[r2SCAN ΔSCF on r2SCAN+rVV10 geometries] bare Mo(110) surface, surface Mo atom (bonded to H and 10 Mo; level with the adsorbate-free surface's top heavy atom; one of 2 alike) beside reacted BuSH (split into C4H9S (on Mo) and H (on Mo)), surface coverage 0.89 nm⁻² (remark: its lab check passed, but had no case like this; other products may be lower): Mo 3d5/2 core-level binding energy relative to EF (calibrated against one experimental peak) = 227.75 eV, molybdenum 3d5/2 core-electron binding energy shift (ΔCEBE) from the same level in the substrate = -0.15 eV, ΔBE_initial(Mo 3d5/2) vs. substrate peak = -0.01 eV, final-state term of ΔEB(Mo 3d5/2) relative to the substrate peak = -0.14 eV